DFT results

Within r²SCAN, migration of sulfur in the plane of the coincidence interface between Rh(111) and the Ti-terminated (111) face of TiN (16:13 coincidence cell, rotation angle 13.9°, TiN strained by -0.4% and -0.4%) (remark: this method missed its lab check; an idealized interface; may depend on the cell's width) is found to have a migration barrier of the pair of substitutional S and a vacancy on Rh sites (along [-101]) of 1.97 eV and a migration barrier of the pair of substitutional S and a vacancy on Rh sites (along [1-21]) of 1.97 eV.